At the transition-state theory on CCSD(T)//PBE0-D3(BJ) level, the gas-phase reaction AlH2Br → AlH + HBr (remark: not checked against measurements) shows a lg(k∞/s⁻¹) at T = 200 °C of -17.5, a lg(k∞/s⁻¹) at T = 300 °C of -12.0 and a lg(k∞/s⁻¹) at T = 400 °C of -8.2.